First-principles data

At the r2SCAN level, triclinic TaVO5 (#2) shows a softest optical mode frequency at q = 0 (negative if unstable) of 73.30 cm-1.